Crystal & Symmetry & System & Functional & ¹⁷O NQCC [MHz] & ∫(ρ↑ − ρ↓) dV over the atom's Voronoi cell [electrons] \\
\hline
monoclinic HfO$_{2}$ & P2$_{1}$/c, #14 & niobium-vacancy pair (NbHf–VO), charge -2, spin 1/2, on the O site with 4 Hf at a mean 2.20 Å, about C1 symmetry, nucleus: O with 3 Hf at 2.12 to 2.15 Å and 1 Nb at 2.26 Å, 2.26 Å from the atom with the most spin & r2SCAN on HSE06 geometries & -0.71 & 0.046 \\